DFT results

* CuLi$_{24}$P$_4$Zn$_7$ (P3m1): DFT-r2SCAN formation energy with respect to competing phases 61 meV/atom, crystal binding energy relative to isolated atoms 2.20 eV atom⁻¹
* Al$_3$La$_5$O$_{18}$Ti$_3$ (C2/m): DFT-HSE06 crystal density 5.97 g/cc, formation energy with respect to competing phases 22 meV/atom
* Mg$_5$O$_{36}$SnV$_{12}$ (C2/m): DFT-r2SCAN G-modulus 45 GPa, elastic modulus (E) 110 GPa
* Cu$_2$HgO$_4$(110) slab (I4$_1$/a): r²SCAN+U+rVV10 surface energy γ 1.30 J m-2
* SiW (Pnma): DFT-r2SCAN B$_0$ 234 GPa
* Mn2Fe7Si3 (P-3m1): DFT-r2SCAN atomic volume 11.1 A^3/atom
* AcCo$_2$Si$_2$ (P2$_1$/c): DFT-r2SCAN theoretical band gap 0.00 eV
* La$_3$LiO$_{12}$Sb$_2$SrZn (P2$_1$): DFT-HSE06 theoretical band gap 5.05 eV